DFT results

orthorhombic Ti3GeO8 (Cmmm, No. 65), gap: HSE06, wavelength: 589, thickness: 500; r2SCAN+rVV10; theoretical E_P at the smallest direct gap 0.00 eV
Rh2O3(II)-type In2O3; DFT-r2SCAN; theoretical E_P at the smallest direct gap 0.00 eV
pseudobrookite-type Ti2CoO5, gap: HSE06, wavelength: 589, thickness: 500; r2SCAN+U; theoretical E_P at the smallest direct gap 0.00 eV
monoclinic V3Ca2O8 (C2/m, No. 12), gap: HSE06, wavelength: 589, thickness: 50; r2SCAN+U; theoretical E_P at the smallest direct gap 0.00 eV
orthorhombic ordered Sc0.25Al0.75N (Pmn21, No. 31); DFT-r2SCAN; theoretical E_P at the smallest direct gap 0.07 eV
La2I3Cl3 (P-6), gap: HSE06, wavelength: 589, thickness: 500; DFT-r2SCAN; theoretical E_P at the smallest direct gap 0.34 eV
tetragonal Al2GeSe (I-42d, No. 122), gap: HSE06, wavelength: 589, thickness: 500; r2SCAN+rVV10; theoretical E_P at the smallest direct gap 0.08 eV
monoclinic AlCdCuTe3 (Cc, No. 9); DFT-r2SCAN; theoretical E_P at the smallest direct gap 2.05 eV
tetragonal InRbTe2 (I4/mcm, No. 140); r2SCAN+rVV10; theoretical E_P at the smallest direct gap 0.00 eV